First-principles data

TiN(100) (clean surface), surface Ti atom (bonded to 5 N, and to O of the adsorbate; 0.1 Å above the adsorbate-free surface's top heavy atom; one of 2 alike) beside intact adsorbed O2, coverage 0.86 per nm² by RPBE ΔSCF on r2SCAN+rVV10 geometries (remark: its lab check passed, but had no case like this; its calibration, in a metal, may not carry over) → binding energy Eb of the titanium 2p3/2 level with respect to the Fermi energy after calibration to one experimental line 455.23 eV
clean C54-TiSi₂(001) slab, surface Ti atom (bonded to 7 Si, and to Ga of the adsorbate; level with the adsorbate-free surface's top heavy atom) beside reacted GaEt3 (split into C4H10Ga (on Si and Ti) and C2H5 (on Si and Ti)), coverage 0.64 per nm² by RPBE ΔSCF on r2SCAN+rVV10 geometries (remark: its lab check passed, but had no case like this; the thin slab distorts; the surface is metastable, as it has a lower form; its calibration, in a metal, may not carry over; other products may be lower) → binding energy Eb of the titanium 2p3/2 level with respect to the Fermi energy after calibration to one experimental line 453.95 eV